compound; system; method; remark; result
elementary step MoCl4* → MoCl3* + Cl* on C2H5-covered Mo(110) with 3.6 preadsorbed C2H5 per nm²; slab cell with a surface area of 1.12 nm²; harmonic transition-state theory on RPBE//rev-vdW-DF2; "it may split as it lands; may be too fast, as any rise to the separated fragments isn't counted; further bonds break past the saddle"; "base-10 logarithm of the forward reaction rate constant in s⁻¹ at 200 °C 10.2; base-10 logarithm of the forward reaction rate constant in s⁻¹ at 300 °C 10.6; base-10 logarithm of the forward reaction rate constant in s⁻¹ at 400 °C 10.9"
the reaction CH3CO* → CH3* + CO* on Rh(211); -; harmonic transition-state theory on rev-vdW-DF2; this method missed its lab check on barriers; "base-10 logarithm of the forward reaction rate constant in s⁻¹ at 200 °C 4.9; base-10 logarithm of the forward reaction rate constant in s⁻¹ at 300 °C 6.3; base-10 logarithm of the forward reaction rate constant in s⁻¹ at 400 °C 7.3; common logarithm of the rate constant of the back reaction in s⁻¹ per site, at 300 °C and unit coverages -0.1"
H transfer to the surface, SiH2OC(CH3)(CHC(CH3)(O))* → SiHOC(CH3)(CHC(CH3)(O))* + H*, on Ru(0001); -; harmonic transition-state theory on RPBE//rev-vdW-DF2; -; "base-10 logarithm of the forward reaction rate constant in s⁻¹ at 200 °C 13.0; base-10 logarithm of the forward reaction rate constant in s⁻¹ at 300 °C 13.1; base-10 logarithm of the forward reaction rate constant in s⁻¹ at 400 °C 13.1; common logarithm of the rate constant of the back reaction in s⁻¹ per site, at 300 °C and unit coverages 11.9"
reaction MoCp2* + H* → Mo(Cp)* + CpH* on Si-terminated Mo3Si(110); -; harmonic transition-state theory on optB88-vdW//rev-vdW-DF2; "the same calculation in rev-vdW-DF2 missed its lab check on barriers; the saddle is only one stage's, and another may be higher; DFT didn't follow the whole path"; "log10 of the forward rate constant in site⁻¹ s⁻¹ at 200 °C and unit coverages 7.6; log10 of the forward rate constant in site⁻¹ s⁻¹ at 300 °C and unit coverages 8.7; log10 of the forward rate constant in site⁻¹ s⁻¹ at 400 °C and unit coverages 9.4; common logarithm of the rate constant of the back reaction in s⁻¹ per site, at 300 °C and unit coverages -3.6"
reaction AlCl* → Al* + Cl* on Al/Ni-terminated NiAl(110) precovered with 10.7 O per nm²; slab cell with a surface area of 0.94 nm²; harmonic transition-state theory on optB88-vdW//rev-vdW-DF2; "the same calculation in rev-vdW-DF2 missed its lab check on clean surfaces' barriers; the surface itself rearranges; only an estimate, as no saddle converged"; "base-10 logarithm of the forward reaction rate constant in s⁻¹ at 200 °C -3.6; base-10 logarithm of the forward reaction rate constant in s⁻¹ at 300 °C -0.7; base-10 logarithm of the forward reaction rate constant in s⁻¹ at 400 °C 1.3; common logarithm of the rate constant of the back reaction in s⁻¹ per site, at 300 °C and unit coverages 13.1"
elementary step *HI → *H + *I on the Si-terminated (10-12) surface of NbSi2; -; harmonic transition-state theory on rev-vdW-DF2; "this method missed its lab check on barriers; the surface itself rearranges"; "base-10 logarithm of the forward reaction rate constant in s⁻¹ at 200 °C 12.0; base-10 logarithm of the forward reaction rate constant in s⁻¹ at 300 °C 12.2; base-10 logarithm of the forward reaction rate constant in s⁻¹ at 400 °C 12.3; common logarithm of the rate constant of the back reaction in s⁻¹ per site, at 300 °C and unit coverages -2.4; base-10 logarithm of the reactive sticking coefficient at 300 °C -0.2"
elementary step HCOO* + * → CO2* + H* on Ir(111); -; harmonic transition-state theory on optB88-vdW//rev-vdW-DF2; the same calculation in rev-vdW-DF2 missed its lab check on barriers; "base-10 logarithm of the forward reaction rate constant in s⁻¹ at 200 °C 1.4; base-10 logarithm of the forward reaction rate constant in s⁻¹ at 300 °C 3.5; base-10 logarithm of the forward reaction rate constant in s⁻¹ at 400 °C 4.9; common logarithm of the rate constant of the back reaction in s⁻¹ per site, at 300 °C and unit coverages 1.2"
SiFCH3(ads) → CH3(ads) + SiF(ads) on Si-terminated t-MoSi2(112); -; harmonic transition-state theory on r2SCAN+rVV10//rev-vdW-DF2; the same calculation in rev-vdW-DF2 missed its lab check on barriers; "base-10 logarithm of the forward reaction rate constant in s⁻¹ at 200 °C 0.4; base-10 logarithm of the forward reaction rate constant in s⁻¹ at 300 °C 2.5; base-10 logarithm of the forward reaction rate constant in s⁻¹ at 400 °C 4.0"
the reaction SiH2N(CH3)2* → N(CH3)2* + SiH2* on Ru/Si-terminated CsCl-type RuSi(110); -; harmonic transition-state theory on optB88-vdW//rev-vdW-DF2; "the same calculation in rev-vdW-DF2 missed its lab check on barriers; the saddle has no imaginary mode on a rigid slab"; "base-10 logarithm of the forward reaction rate constant in s⁻¹ at 200 °C 2.2; base-10 logarithm of the forward reaction rate constant in s⁻¹ at 300 °C 4.2; base-10 logarithm of the forward reaction rate constant in s⁻¹ at 400 °C 5.6; common logarithm of the rate constant of the back reaction in s⁻¹ per site, at 300 °C and unit coverages 11.4"
SiH(CH3)2(ads) → SiHCH3(ads) + CH3(ads) on Cu(111); -; harmonic transition-state theory on r2SCAN+rVV10//rev-vdW-DF2; the same calculation in rev-vdW-DF2 missed its lab check on barriers; "base-10 logarithm of the forward reaction rate constant in s⁻¹ at 200 °C 0.2; base-10 logarithm of the forward reaction rate constant in s⁻¹ at 300 °C 2.3; base-10 logarithm of the forward reaction rate constant in s⁻¹ at 400 °C 3.8; common logarithm of the rate constant of the back reaction in s⁻¹ per site, at 300 °C and unit coverages 8.1"
*Al(CH3)3Cl → *Al(CH3)3 + *Cl on theta-CuAl2(001) (Al-terminated); -; harmonic transition-state theory on r2SCAN+rVV10//rev-vdW-DF2; "the same calculation in rev-vdW-DF2 missed its lab check on barriers; no saddle, as the path falls straight to the products"; "base-10 logarithm of the forward reaction rate constant in s⁻¹ at 200 °C 9.4; base-10 logarithm of the forward reaction rate constant in s⁻¹ at 300 °C 9.6; base-10 logarithm of the forward reaction rate constant in s⁻¹ at 400 °C 9.7; common logarithm of the rate constant of the back reaction in s⁻¹ per site, at 300 °C and unit coverages 7.7"
conversion of the ring species cyclo[CH(SiH2)CHCHCHCH]* to cyclo[CH(SiH)CHCHCHCH]* with release of H* onto Ni/Si-terminated NiSi(111); -; harmonic transition-state theory on rev-vdW-DF2; "this method missed its lab check on barriers; the surface itself rearranges; a lower path, on which other bonds change too, may exist"; "base-10 logarithm of the forward reaction rate constant in s⁻¹ at 200 °C 8.4; base-10 logarithm of the forward reaction rate constant in s⁻¹ at 300 °C 9.2; base-10 logarithm of the forward reaction rate constant in s⁻¹ at 400 °C 9.7; common logarithm of the rate constant of the back reaction in s⁻¹ per site, at 300 °C and unit coverages 6.7"
CH2OH* → CHOH* + H* on the Si-terminated CoSi2(111) surface; -; harmonic transition-state theory on r2SCAN+rVV10//rev-vdW-DF2; the same calculation in rev-vdW-DF2 missed its lab check on barriers; "base-10 logarithm of the forward reaction rate constant in s⁻¹ at 200 °C 10.2; base-10 logarithm of the forward reaction rate constant in s⁻¹ at 300 °C 10.6; base-10 logarithm of the forward reaction rate constant in s⁻¹ at 400 °C 10.9; common logarithm of the rate constant of the back reaction in s⁻¹ per site, at 300 °C and unit coverages 9.4"
decomposition CH2CHC* → CHCHC* + H* over Si-terminated PtSi(011), indexed with b < a < c; -; harmonic transition-state theory on rev-vdW-DF2; this method missed its lab check on barriers; "base-10 logarithm of the forward reaction rate constant in s⁻¹ at 200 °C -1.3; base-10 logarithm of the forward reaction rate constant in s⁻¹ at 300 °C 1.2; base-10 logarithm of the forward reaction rate constant in s⁻¹ at 400 °C 2.9; common logarithm of the rate constant of the back reaction in s⁻¹ per site, at 300 °C and unit coverages 4.6"
TiCl2(ad) + H(ad) → TiCl(ad) + HCl(ad) on TiSi2(021) (C49 phase, Si termination, a < c < b); -; harmonic transition-state theory on r2SCAN+rVV10//rev-vdW-DF2; "the same calculation in rev-vdW-DF2 missed its lab check on barriers; only an estimate, as no saddle converged"; "log10 of the forward rate constant in site⁻¹ s⁻¹ at 200 °C and unit coverages -2.5; log10 of the forward rate constant in site⁻¹ s⁻¹ at 300 °C and unit coverages 0.5; log10 of the forward rate constant in site⁻¹ s⁻¹ at 400 °C and unit coverages 2.6; common logarithm of the rate constant of the back reaction in s⁻¹ per site, at 300 °C and unit coverages 11.9"
elementary step CH3NH* → CH3* + NH* on IrAl(110) with mixed Al/Ir termination; -; harmonic transition-state theory on optB88-vdW//rev-vdW-DF2; "the same calculation in rev-vdW-DF2 missed its lab check on barriers; a lower path, on which other bonds change too, may exist"; "base-10 logarithm of the forward reaction rate constant in s⁻¹ at 200 °C -5.9; base-10 logarithm of the forward reaction rate constant in s⁻¹ at 300 °C -2.4; base-10 logarithm of the forward reaction rate constant in s⁻¹ at 400 °C 0.1; common logarithm of the rate constant of the back reaction in s⁻¹ per site, at 300 °C and unit coverages -5.4"
*CH3CNCH3 → *CH3CNCH2 + *H on the Al/Rh-terminated RhAl(110) facet; -; harmonic transition-state theory on r2SCAN+rVV10//rev-vdW-DF2; the same calculation in rev-vdW-DF2 missed its lab check on barriers; "base-10 logarithm of the forward reaction rate constant in s⁻¹ at 200 °C -0.6; base-10 logarithm of the forward reaction rate constant in s⁻¹ at 300 °C 1.6; base-10 logarithm of the forward reaction rate constant in s⁻¹ at 400 °C 3.2; common logarithm of the rate constant of the back reaction in s⁻¹ per site, at 300 °C and unit coverages 7.0"
dissociation of adsorbed cyclo[C(CH2CH3)(SiCl2)CHCHCHCH] into adsorbed EtCp and SiCl2 on the Si-terminated IrSi(011) surface (lattice parameters b < a < c); -; harmonic transition-state theory on r2SCAN+rVV10//rev-vdW-DF2; the same calculation in rev-vdW-DF2 missed its lab check on barriers; "base-10 logarithm of the forward reaction rate constant in s⁻¹ at 200 °C 1.7; base-10 logarithm of the forward reaction rate constant in s⁻¹ at 300 °C 3.8; base-10 logarithm of the forward reaction rate constant in s⁻¹ at 400 °C 5.2; common logarithm of the rate constant of the back reaction in s⁻¹ per site, at 300 °C and unit coverages 3.5"
conversion of adsorbed Ti(NH)Cl2 to adsorbed Ti(HCl)NCl on the N/Ti-terminated TiN(100) surface; -; harmonic transition-state theory on optB88-vdW//rev-vdW-DF2; the same calculation in rev-vdW-DF2 missed its lab check on barriers; "base-10 logarithm of the forward reaction rate constant in s⁻¹ at 200 °C -17.6; base-10 logarithm of the forward reaction rate constant in s⁻¹ at 300 °C -12.1; base-10 logarithm of the forward reaction rate constant in s⁻¹ at 400 °C -8.3; log10 of the reverse rate constant in s⁻¹ at 300 °C 11.7"
surface reaction Al(CH3CH(CH2)CH3)Cl(ads) → AlCl(ads) + CH3CH(CH2)CH3(ads) on aluminum-terminated Al3Ti(110); -; harmonic transition-state theory on r2SCAN+rVV10//rev-vdW-DF2; the same calculation in rev-vdW-DF2 missed its lab check on barriers; "base-10 logarithm of the forward reaction rate constant in s⁻¹ at 200 °C 7.9; base-10 logarithm of the forward reaction rate constant in s⁻¹ at 300 °C 9.0; base-10 logarithm of the forward reaction rate constant in s⁻¹ at 400 °C 9.5; common logarithm of the rate constant of the back reaction in s⁻¹ per site, at 300 °C and unit coverages 13.1"
AlF2* → AlF* + F* on the Al-terminated Al3Ta(110) surface; -; harmonic transition-state theory on rev-vdW-DF2; this method missed its lab check on barriers; "base-10 logarithm of the forward reaction rate constant in s⁻¹ at 200 °C 6.2; base-10 logarithm of the forward reaction rate constant in s⁻¹ at 300 °C 7.5; base-10 logarithm of the forward reaction rate constant in s⁻¹ at 400 °C 8.3; common logarithm of the rate constant of the back reaction in s⁻¹ per site, at 300 °C and unit coverages 12.8"
Ta(HF)(NH)* → Ta(NH)* + HF* on the N-terminated ε-TaN(10-11) surface; -; harmonic transition-state theory on r2SCAN+rVV10//rev-vdW-DF2; "the same calculation in rev-vdW-DF2 missed its lab check on barriers; the barrier may be far too high, as the path may not begin at the reactant's lowest pose; only an estimate, as no saddle converged; a reactant or product has no intact minimum; further bonds break past the saddle"; "base-10 logarithm of the forward reaction rate constant in s⁻¹ at 200 °C 7.0; base-10 logarithm of the forward reaction rate constant in s⁻¹ at 300 °C 8.2; base-10 logarithm of the forward reaction rate constant in s⁻¹ at 400 °C 9.0"
reaction Mo(HN(CH3)2)(N(CH3)2)N* → Mo(N(CH3)2)N* + HN(CH3)2* on Mo/N-terminated β-Mo2N(001); -; harmonic transition-state theory on RPBE//rev-vdW-DF2; -; "base-10 logarithm of the forward reaction rate constant in s⁻¹ at 200 °C 3.7; base-10 logarithm of the forward reaction rate constant in s⁻¹ at 300 °C 5.4; base-10 logarithm of the forward reaction rate constant in s⁻¹ at 400 °C 6.7; common logarithm of the rate constant of the back reaction in s⁻¹ per site, at 300 °C and unit coverages 3.9"
elementary step Co(C2H5)Cl* → CoCl* + C2H5* on CoAl(110) with mixed Al/Co termination; -; harmonic transition-state theory on RPBE//rev-vdW-DF2; the program warned about an electronic state; "base-10 logarithm of the forward reaction rate constant in s⁻¹ at 200 °C 9.8; base-10 logarithm of the forward reaction rate constant in s⁻¹ at 300 °C 10.2; base-10 logarithm of the forward reaction rate constant in s⁻¹ at 400 °C 10.5; common logarithm of the rate constant of the back reaction in s⁻¹ per site, at 300 °C and unit coverages 7.8"
surface reaction Al(CH3CH(CH2)CH3)Cl2(ads) → AlCl2(ads) + CH3CH(CH2)CH3(ads) on the Al termination of RuAl(100); -; harmonic transition-state theory on r2SCAN+rVV10//rev-vdW-DF2; the same calculation in rev-vdW-DF2 missed its lab check on barriers; "base-10 logarithm of the forward reaction rate constant in s⁻¹ at 200 °C 0.5; base-10 logarithm of the forward reaction rate constant in s⁻¹ at 300 °C 2.7; base-10 logarithm of the forward reaction rate constant in s⁻¹ at 400 °C 4.3; common logarithm of the rate constant of the back reaction in s⁻¹ per site, at 300 °C and unit coverages 8.9; base-10 logarithm of the reactive sticking coefficient at 300 °C 0.0"
SiF3I_ad → SiF2I_ad + F_ad on δ-Ni2Si (100) (Ni-terminated, axes b < a < c); -; harmonic transition-state theory on r2SCAN+rVV10//rev-vdW-DF2; "the same calculation in rev-vdW-DF2 missed its lab check on barriers; DFT didn't follow the whole path"; "base-10 logarithm of the forward reaction rate constant in s⁻¹ at 200 °C 4.1; base-10 logarithm of the forward reaction rate constant in s⁻¹ at 300 °C 5.5; base-10 logarithm of the forward reaction rate constant in s⁻¹ at 400 °C 6.5; base-10 logarithm of the reactive sticking coefficient at 300 °C -2.8"
dissociation step HCl(a) → Cl(a) + H(a) on TiAl(110) (γ phase, Al termination); -; harmonic transition-state theory on RPBE//rev-vdW-DF2; -; "base-10 logarithm of the forward reaction rate constant in s⁻¹ at 200 °C 10.7; base-10 logarithm of the forward reaction rate constant in s⁻¹ at 300 °C 10.9; base-10 logarithm of the forward reaction rate constant in s⁻¹ at 400 °C 11.1; common logarithm of the rate constant of the back reaction in s⁻¹ per site, at 300 °C and unit coverages -0.1; base-10 logarithm of the reactive sticking coefficient at 300 °C -2.9"
the reaction SiCl3CH3* → CH3* + SiCl3* on W(110); -; harmonic transition-state theory on rev-vdW-DF2; "this method missed its lab check on barriers; the path may rise further; only an estimate, as no saddle converged; further bonds break past the saddle"; "base-10 logarithm of the forward reaction rate constant in s⁻¹ at 200 °C 11.3; base-10 logarithm of the forward reaction rate constant in s⁻¹ at 300 °C 11.5; base-10 logarithm of the forward reaction rate constant in s⁻¹ at 400 °C 11.6; common logarithm of the rate constant of the back reaction in s⁻¹ per site, at 300 °C and unit coverages -3.0; base-10 logarithm of the reactive sticking coefficient at 300 °C -0.1"
Al(CH3)Cl(ads) → AlCl(ads) + CH3(ads) on Ni(111); -; harmonic transition-state theory on r2SCAN+rVV10//rev-vdW-DF2; the same calculation in rev-vdW-DF2 missed its lab check on barriers; "base-10 logarithm of the forward reaction rate constant in s⁻¹ at 200 °C 8.0; base-10 logarithm of the forward reaction rate constant in s⁻¹ at 300 °C 8.6; base-10 logarithm of the forward reaction rate constant in s⁻¹ at 400 °C 9.1; common logarithm of the rate constant of the back reaction in s⁻¹ per site, at 300 °C and unit coverages 8.0"
the reaction CH3C(O)NCH* → CH3C(O)NC* + H* on Co(0001); -; harmonic transition-state theory on RPBE//rev-vdW-DF2; -; "base-10 logarithm of the forward reaction rate constant in s⁻¹ at 200 °C 11.6; base-10 logarithm of the forward reaction rate constant in s⁻¹ at 300 °C 12.0; base-10 logarithm of the forward reaction rate constant in s⁻¹ at 400 °C 12.2; common logarithm of the rate constant of the back reaction in s⁻¹ per site, at 300 °C and unit coverages 6.7"